formula; theory; remark; reaction energy relative to isolated adsorbed species, without coadsorbate interactions [eV]
elementary step cyclo[C(CHC)CHCCHCHCH]* + O* -> cyclo[C(CHC)CCCHCHCH]* + OH* on the Ru(0001) surface; rev-vdW-DF2; not checked against measurements; 0.95
detachment of (CH3)3CN from the Mo adatom of Mo((CH3)3CN)* on Mo(111), with (CH3)3CN remaining on the surface; r2SCAN+rVV10//rev-vdW-DF2; this method puts whole depositions too far uphill; 0.33